First-principles data

formula  symmetry  system  theory  remark  result
W$_{5}$Si$_{3}$  No. 140  structure type W$_{5}$Si$_{3}$, shear plane (110), shear direction [001], other σ$_{ij}$ = 0  r2SCAN  -  stored elastic energy under 1.4% shear deformation 1.0 meV atom⁻¹; stored elastic energy under 3.5% shear deformation 6.2 meV atom⁻¹; stored elastic energy under 7% shear deformation 24.6 meV atom⁻¹; stored elastic energy under 10.5% shear deformation 54.0 meV atom⁻¹; stored elastic energy under 14% shear deformation 92.5 meV atom⁻¹; stored elastic energy under 17.5% shear deformation 136.1 meV atom⁻¹
bixbyite Sc$_{2}$O$_{3}$  -  substitutional Au on the Sc site, Wyckoff position 24d, coordinated by 6 O at an average distance of 2.12 Å  DD-RSH-CAM  -  zero-phonon line (ZPL) for hole capture at q = -1 3.75 eV; relaxation energy for hole capture in charge state -1 1.46 eV; average phonon energy ⟨ħω⟩ for hole trapping at a defect of charge -1 64 meV; Huang–Rhys factor (lower bound) for hole capture in the -1 charge state 22.7; classical barrier height E$_{b}$ for nonradiative h⁺ capture at q = -1 0.89 eV; emission maximum assuming radiative hole capture by a center of charge -1 2.29 eV
one HCl molecule on free-standing monolayer h-BN with a 13-atom hole (the three rings about one B) whose 9 rim atoms each carry one H  -  -  r2SCAN+rVV10  r2SCAN+rVV10 missed its lab check on the few such cases measured; only a gas that has settled in a well meets a barrier  energy of the penetration transition state with respect to the free gas -0.188 eV
monoclinic HfO2  P21/c  Ba on Hf's site next to a vacancy of O, charge -3, spin 1/2, on the O site with 3 Hf at a mean 2.08 Å, about C1 symmetry, nucleus: O with 4 Hf at 2.13 to 2.23 Å, 5.32 Å from the atom with the most spin  HSE06  -  ¹⁷O hyperfine coupling (A$_{xx}$ + A$_{yy}$ + A$_{zz}$)/3 -8.53 MHz; ¹⁷O dipolar hyperfine coupling T (A∥ = a$_{iso}$ + 2T) -0.79 MHz; oxygen-17 quadrupole coupling constant (QCC) -1.09 MHz; quadrupole asymmetry parameter 0.54; spin-up minus spin-down electron count in the atom's Voronoi cell 0.004 electrons; PAW-sphere s spin population of the atom 0.001 electrons
OH-terminated α-cristobalite SiO$_{2}$(101) with 4.9 single Si-OH groups per nm²  -  band of the O-H stretch of hydrogen-bonded OH bonded to Hf and Si (one mode per cell) at the reacting site after the step O-Hf(C5H5)(OH)2* + H2O → O-Hf(OH)3* + CpH (earlier: HfCp(NMe2)3 binds at O-H and loses NMe2 as HNMe2, then H2O replaces the grafted group's NMe2 with OH, releasing HNMe2 (twice)), slab model with a cell area of 1.6 nm²  r2SCAN+rVV10  the product may have lower forms  bond length averaged over the stretching bonds 0.982 angstrom; longitudinal interatomic force constant (Cartesian IFC) of the bond 40.4 eV/Å²; d(H···O) 1.82 angstrom
Si$_{0.5}$Ge$_{0.5}$(100):OH,H with OH at the Si and H at the Ge of each dimer, alternating sides of the row  -  recoil ejection of GeH from the surface, 1.22 nm² cell, 0 K, initial velocity along the outward normal given to the whole GeH unit, which is anchored by 3 Ge-Si bonds and whose Ge sits 2.14 Å below the top atom  PBEsol on r2SCAN geometries  not checked against measurements  E$_{removal}$ (neutral GeH to infinite separation, unrelaxed) 6.21 eV
protolytic elimination of H$_{2}$ from SiH$_{2}$I$_{2}$ + CH$_{3}$CH(CH$_{3}$)OH to form SiHI$_{2}$OCH(CH$_{3}$)$_{2}$ in the gas phase  -  -  PW6B95-D3(BJ)//ωB97X-D3(BJ)  -  ΔH$_{r}$(T = 298 K) -104.7 kJ/mol
amorphous Ga-Zn-O with Ga:Zn = 5:1  -  O atom (bonded to 3 Ga; 3.62 Å from the defect) at an O vacancy holding one H (charge +1; as H on metal; the missing O was bonded to 3 Ga; nearest metals Ga at 1.6 Å, Ga at 1.9 Å, Ga at 3.0 Å, Ga at 3.2 Å and Ga at 3.6 Å)  HSE06 on r2SCAN geometries  such values missed their lab check; a learned potential made the glass; includes a lasting rearrangement of the glass  ¹⁷O quadrupolar coupling constant C_Q 5.30 MHz
amorphous In-Ga-O with In:Ga = 2:1  -  In atom (neighbours O at 2.08, 2.09, 2.14 and 2.19 Å; H at 1.83 Å; nearest metal In at 3.29 Å; 1.83 Å from the defect) at two interstitial H from a split H2 (charge 0; as one H on metal and a hydroxyl; the metals nearest to either H are In at 1.8 Å, Ga at 2.6 Å, In at 2.7 Å, In at 2.7 Å and In at 2.8 Å)  LAK on r2SCAN geometries  such values missed their lab check, which had only other elements; a learned potential made the glass  ¹¹⁵In NQCC (C_Q) 242 MHz; η (EFG) 0.44
fully OH-covered Si-face 4H-SiC(0001) surface (one OH on each surface Si)  -  band of the O-H stretch of hydrogen-bonded OH bonded to Si (the 2nd highest in wavenumber of 3 such; one mode per cell) at the reacting site after the step O-H* + HfCl4 → O-HfCl3* + HCl, slab model with a cell area of 1.0 nm²  r2SCAN+rVV10  an idealized termination; the product may have lower forms; rough for a hydrogen-bonded group  anharmonicity-corrected wavenumber (Morse model) 3291 cm⁻¹
one F atom on free-standing single-layer 1H-MoS$_{2}$ bearing one top-face O-for-S substitution  -  -  HSE06-D3(BJ) on r2SCAN+rVV10 geometries  r2SCAN+rVV10 missed the one such barrier measured; partly strain, at r2SCAN+rVV10's lattice constant  transition-state energy for passing through, relative to an adatom on the pristine sheet 3.28 eV
C  Fd-3m  Mg on C's site next to N on C's site, charge 0, spin 1/2, about Cs symmetry, nucleus: C with 4 C at 1.52 to 1.55 Å, 2.3 Å from the atom with the most spin, mean of 2 alike  PBEsol on HSE06 geometries  not a gapped ground state in this method  ¹³C Fermi contact term a 21.0 MHz; dipolar ¹³C hyperfine coupling constant T (A∥ = a$_{iso}$ + 2T) 4.08 MHz; spin-up minus spin-down electron count in the atom's Voronoi cell 0.031 electrons
sigma-9 (114)[1$\bar{1}$0] symmetric tilt grain boundary in bcc Mo containing As  -  one impurity atom per 0.84 nm²  r2SCAN  only its sign was checked against measurements  ΔW$_{sep}$ per solute atom (Rice-Wang), solute at the most stable site of either fracture surface, negative for embrittlement -1.70 eV; W$_{sep}$(segregated) − W$_{sep}$(clean), solute at the lowest-energy site on either fracture surface -0.32 J m-2
amorphous Ga-Zn-O with Ga:Zn = 1:5  -  O atom (bonded to 4 Zn; 2.94 Å from the defect) at an O vacancy holding one H (charge -1; as H on metal; the missing O was bonded to 4 Zn; nearest metals Zn at 1.6 Å, Zn at 1.8 Å, Zn at 2.1 Å, Zn at 2.3 Å and Zn at 3.1 Å)  HSE06 on r2SCAN geometries  such values missed their lab check; a learned potential made the glass; it may ionize in a larger cell; metals trap two of the electrons, and in HSE06 such forms are almost never as stable as charge +1  ¹⁷O quadrupolar coupling constant C_Q 2.85 MHz
argutite (GeO$_{2}$)  -  Al–Ga defect pair (Al$_{\mathrm{Ge}}$–Ga$_{\mathrm{Ge}}$), charge 0, spin 1, about Cs symmetry, nucleus: Ge with 6 O at 1.83 to 1.95 Å, 1.95 Å from the atom with the most spin  r2SCAN on HSE06 geometries  -  ⁷³Ge NQCC (eQV_zz/h) 18.7 MHz; spin-up minus spin-down electron count in the atom's Voronoi cell -0.009 electrons
Ge monovacancy near the interface between GeO$_{2}$ and Ge(001)  -  8.4 Å into the Ge from interface 2, at a site bonded to 4 Ge  HISS  one site in one model; not converged with the cell's size; the same calculation in HSE06 missed its lab check  Fermi energy relative to the Ge VBM at which charge states 0 and -1 are equally stable 0.21 eV; Fermi energy relative to the Ge VBM at which charge states -1 and -2 are equally stable 0.44 eV; Fermi energy relative to the Ge VBM at which charge states -2 and -3 are equally stable 0.79 eV
Si$_{3}$N$_{4}$-covered Si(111)  -  Si atom (bonded to 4 N at 1.66 to 1.82 Å; 2.3 Å from the defect's centre; 4.6 Å into the amorphous Si3N4 from the interface) at interstitial H (charge +1; 3.3 Å into the amorphous Si3N4 from the interface) in a stack  PBEsol ΔSCF on HSE06 geometries  atoms' shifts narrowly missed their lab check; one small model of the interface; the frozen core made Si's shifts 12% too large in test molecules  defect-induced shift in the Si 2p binding energy of the same atom 1.03 eV; initial-state Si 2p binding energy shift relative to the same atom in the defect-free structure 1.04 eV; final-state component of the Si 2p CLS vs. the same atom in the defect-free cell -0.01 eV
the gas-phase oxidative addition TaHCp2 + H2O → TaH2Cp2(OH)  -  -  PBE0-D3(BJ)//ωB97X-D3(BJ)  the same calculation in ωB97M-V missed its lab check on transition metals' reaction enthalpies; strong spin-orbit coupling is left out; the path may end in a higher isomer of the product  ΔH$_{r}$(T = 298 K) -120.2 kJ/mol
pristine α-Al$_{2}$O$_{3}$(1$\bar{1}$02)  -  ordered monolayer of the sulfonic acid C10H5F17O3S (R-SO3H → RSO3* + H*, R = 1H,1H,2H,2H-perfluorodecyl, H* on a surface anion), 3.08 × 10¹⁴ molecules/cm², 3 per cell  rev-vdW-DF2  -  number of gauche defects in the tails 0 per cell; average number of bonds formed with the substrate 2 per molecule; bond length ⟨r(O_mol–Al_surf)⟩ 1.91 angstrom
a-In–Ga–Zn–O with cation ratio In:Ga:Zn = 1:1:4  -  O atom (bonded to 2 Ga and 1 Zn; 3.43 Å from the defect) at an O vacancy with one H 4.2 Å away (charge -1; as H on metal; the missing O was bonded to 4 Zn; the metals nearest to the vacant site are Zn at 1.5 Å, Zn at 1.7 Å, In at 2.1 Å, Zn at 2.7 Å and Zn at 3.3 Å)  r2SCAN  not checked against measurements; a learned potential made the glass; it may ionize in a larger cell; metals trap two of the electrons, and in HSE06 such forms are almost never as stable as charge +1; without the cell's charged background, about 0.2 eV higher per unit of positive charge; with the core hole its sign may differ  initial-state O 1s core-level binding energy shift relative to the O average in the defect-free film 0.06 eV; O 1s binding energy shift in the initial-state approximation, relative to the same atom without the defect -0.04 eV
a-Ta$_{2}$O$_{5}$ with OH coverage of 4.7 nm⁻²  -  C atom (in C6H17HfN2O; bonded to 3 H and C; one of 2 alike) of the adsorbed product of the step O-Hf(NEtMe)3* + H2O → O-Hf(NEtMe)2(OH)* + HNEtMe (earlier: Hf(NEtMe)4 binds at O-H and loses NEtMe as HNEtMe), θ = 0.79 nm⁻²  r2SCAN ΔSCF on r2SCAN+rVV10 geometries  its lab check passed, but had no case like this; one small patch, and a learned potential made the glass; the surface is metastable, as it has a lower form; the product may have lower forms  C 1s core-level binding energy (CLBE, from the surface's pre-adsorption vacuum level, aligned to one measured peak) 289.34 eV
Si_C substitutional defect near the SiO$_{2}$-on-4H-SiC polar-face interfaces (model 3)  -  interface 2: SiO$_{2}$ on the (000$\bar{1}$) C-polar face of 4H-SiC, site 3.0 Å into the 4H-SiC, 4 Si neighbours  HSE06  one site in one model  net magnetic moment (spin only) in charge state +2 2 Bohr magnetons; shortest bond distance from the Si atom, to a neighbouring C, charge state +2 1.846 angstrom; Q(Si) from IAO analysis, charge state +2 0.36 e; maximum Hirshfeld spin moment on a single atom (Si), charge state +2 0.51 Bohr magnetons
short-circuited W(110)/ZrO$_{2}$(001)/W(110) capacitor with a polar Pca2_1 film  -  8 cation planes thick, bcc W strained to fit the film, abrupt single-domain model, polarization counted from cubic fluorite, with 1/2 O removed and 1/2 N added for each outermost cation at its top interface, polarized away from the top interface, planes counted from the interface that the polarization points away from  r2SCAN+rVV10  not checked against measurements  out-of-plane polar cation–anion displacement in cation layer 2 0.29 angstrom; out-of-plane polar cation–anion displacement in cation layer 3 0.31 angstrom; out-of-plane polar cation–anion displacement in cation layer 4 0.31 angstrom; out-of-plane polar cation–anion displacement in cation layer 5 0.31 angstrom; out-of-plane polar cation–anion displacement in cation layer 6 0.32 angstrom; out-of-plane polar cation–anion displacement in cation layer 7 0.32 angstrom
the reaction AlI3* → AlI2* + I* on Al/Sc-terminated Al3Sc(111) precovered with 2.5 (MeCp) per nm²  -  2.03 nm² cell  rev-vdW-DF2  this method missed its lab check on clean surfaces' barriers; the surface itself rearranges; may include a further rebuilding of the surface; the clean surface's cell may differ in width  change in transition-state energy from the clean surface, with both energies relative to the gas 0.80 eV